Simulation summary

Compound & Symmetry & Theory & Result \\
\hline
Li$_3$TlMg$_4$F$_{12}$ & Im$\bar{3}$ & r2SCAN & EFG V$_{zz}$ (Li) 0.28 ×10²¹ V/m²; (V$_{xx}$ − V$_{yy}$)/V$_{zz}$ at the Li site 0.13; magnitude of the Li quadrupole coupling constant 0.271 MHz; highest Li NQR frequency 0.136 MHz; EFG V$_{zz}$ (Tl) 0.00 ×10²¹ V/m²; EFG V$_{zz}$ (Mg) 0.56 ×10²¹ V/m² \\
Cs2NpTa3O12 & R-3m & r2SCAN & mean atomic volume 16.6 Å³ per atom \\
Rb$_2$CdThS$_4$ & P2/m & r²SCAN+rVV10 & Rb 4p orbital occupancy per atom 6.0; Rb 4p-band center vs. VBM (occupied states) -10.36 eV; Cd 4d orbital occupancy per atom 10; Cd 4d-band center vs. VBM (occupied states) -7.39 eV; Th 6d orbital occupancy per atom 2.2; Th 5f orbital occupancy per atom 0.7 \\
SrPd$_6$Sn$_4$ & P$\bar{6}$m2 & r2SCAN & average Bader volume of Sr 18.8 Å3; average Bader volume of Pd 19.8 Å3; average Bader volume of Sn 19.6 Å3 \\
Mg$_{12}$Ag$_6$Al & R$\bar{3}$ & r2SCAN & hyperbolic bandwidth 0.00 eV; mean imaginary part of the interband dielectric function from 800 to 2500 nm 50 \\
CaB$_{12}$C$_2$ & Imma & r2SCAN & mean atomic volume 7.5 Å³ per atom \\
GdAsO$_3$ & P2$_1$/c & r2SCAN & As 4p orbital occupancy per atom 1.7; As 4p-band center vs. VBM (occupied states) -4.44 eV; O 2p orbital occupancy per atom 4.9; O 2p-band center vs. VBM (occupied states) -3.33 eV \\
LaY6Te8 & Fm-3m & r²SCAN+rVV10 & average Bader volume of La 23.7 Å3; average Bader volume of Y 17.1 Å3; average Bader volume of Te 42.0 Å3 \\
Hf$_2$RuIn & P4/mmm & r2SCAN & first-neighbor distance r(Hf–Ru) 2.77 Å; In–In nearest-neighbor distance 3.14 Å \\
magnesium telluromolybdate & P2$_1$2$_1$2 & r²SCAN+rVV10 & mean Bader charge on magnesium atoms 1.77 e; mean Bader charge on molybdenum atoms 2.72 e; mean Bader charge on tellurium atoms 2.48 e; mean Bader charge on oxygen atoms -1.16 e \\
calcium thioaluminate & Cccm & r2SCAN & elastic shear modulus 26.3 GPa; modulus of elasticity 65.9 GPa; Poisson's ratio (μ) 0.25; ρ 2.40 g/cm³; incompressibility K 42.3 GPa; universal anisotropy 1.1 \\
CrZn$_7$ & Fm$\bar{3}$m & r2SCAN & real part of the dielectric constant at a wavelength of 633 nm -20; ε$_2$ at 633 nm 32 \\
NaSnVCl6 & P-31c & r²SCAN+U+rVV10 & magnitude of the Cl quadrupole coupling constant 21.6 MHz; highest Cl NQR frequency 11.2 MHz \\
Ba2Ga3Ge & Fmmm & r2SCAN & partial DOS of Ba 5d states at E$_F$ per eV and Ba atom 0.45; partial DOS of Ga 4s states at E$_F$ per eV and Ga atom 0.003; partial DOS of Ga 4p states at E$_F$ per eV and Ga atom 0.26; partial DOS of Ge 4s states at E$_F$ per eV and Ge atom 0.003; partial DOS of Ge 4p states at E$_F$ per eV and Ge atom 0.22 \\
Zn(H$_2$PO$_2$)$_2$·H$_2$O & P2$_1$/c & r²SCAN shifted to the HSE06 gap & index of refraction for b-polarized light (589 nm) 1.61; n$_c$(589 nm) 1.61; n(589 nm) for E ⊥ bc 1.63 \\
YCoRh$_2$C & P4/mmm & r2SCAN & DOS(E$_F$) 0.30 per eV per atom \\
Cr$_2$MnFe & Pmmm & r2SCAN & logarithmic derivative of the magnetic moment with respect to volume 1.59; incompressibility K 112 GPa \\
CsGaSn2F8 & P-1 & r2SCAN & E$_f$ -2.67 eV per atom \\
SrNiAs & P63/mmc & r2SCAN & second-order elastic constant C$_{11}$ 147 GPa; second-order elastic constant C$_{12}$ 64.9 GPa; second-order elastic constant C$_{13}$ 39.1 GPa; second-order elastic constant C$_{33}$ 106 GPa; second-order elastic constant C$_{44}$ 36.0 GPa \\
NaCl-type thulium arsenide & - & r2SCAN & DOS(E$_F$) 0.080 per eV per atom \\
CsKRuF$_6$ & Cm & r2SCAN & E$_f$ -2.59 eV per atom \\
AcCoSn$_2$ & Cmcm & r2SCAN & Sn 5s orbital occupancy per atom 1.3; occupied Sn 5s band center relative to the Fermi level -7.66 eV; Sn 5p orbital occupancy per atom 2.8; occupied Sn 5p band center relative to the Fermi level -2.82 eV \\
Y$_3$Mg$_2$Pd$_3$ & P6$_3$/mcm & r2SCAN & DOS(E$_F$) 0.72 per eV per atom \\
LaNiZn2Ga & P4/mmm & r2SCAN & theoretical VBM–CBM gap 0.00 eV \\
Hf$_4$AlC$_2$Te & P$\bar{6}$m2 & r2SCAN & first-neighbor distance r(Hf–C) 2.29 Å; first-neighbor distance r(Hf–Te) 2.92 Å; first-neighbor distance r(Hf–Al) 3.01 Å \\
KRhSnO$_4$ & Imma & r2SCAN & mean atomic volume 14.0 Å³ per atom \\
La2Ir4Sn3Sb & P-4m2 & r2SCAN & mean Bader charge on lanthanum atoms 1.65 e; mean Bader charge on iridium atoms -1.28 e; mean Bader charge on tin atoms 0.51 e; mean Bader charge on antimony atoms 0.30 e \\
HfFeAs & Pnma & r2SCAN & Hf 5d orbital occupancy per atom 3.4; occupied Hf 5d band center relative to the Fermi level -3.13 eV; Fe 3d orbital occupancy per atom 6.8; occupied Fe 3d band center relative to the Fermi level -2.81 eV; As 4s orbital occupancy per atom 1.4; occupied As 4s band center relative to the Fermi level -12.96 eV \\
Ta$_2$ZnC & P6$_3$/mmc & r2SCAN & EFG V$_{zz}$ (Ta) 9.37 ×10²¹ V/m²; (V$_{xx}$ − V$_{yy}$)/V$_{zz}$ at the Ta site 0.00; magnitude of the Ta quadrupole coupling constant 718 MHz; highest Ta NQR frequency 154 MHz; EFG V$_{zz}$ (Zn) -8.23 ×10²¹ V/m²; (V$_{xx}$ − V$_{yy}$)/V$_{zz}$ at the Zn site 0.00 \\
Sr$_3$Cu$_4$Ag$_2$ & C2/m & r2SCAN & mean Bader charge on strontium atoms 1.37 e; mean Bader charge on copper atoms -0.61 e; mean Bader charge on silver atoms -0.82 e \\
CaO$_3$ & Aea2 & GW (G0W0@r²SCAN) & theoretical VBM–CBM gap 6.03 eV \\
Ba$_2$NiPt$_4$Ge$_3$ & P$\bar{4}$m2 & r2SCAN & free-carrier plasma frequency 3.31 eV; r.m.s. Fermi speed 4.09 ×10⁵ m/s; bulk resistivity × electron mean free path 19.6 ×10⁻¹⁶ Ω m²; lowest free-carrier plasma energy 1.55 eV; largest principal plasma frequency 3.91 eV; product of bulk resistivity and mean free path (ρ$_{0λ}$) along the optimal axis 14.4 ×10⁻¹⁶ Ω m² \\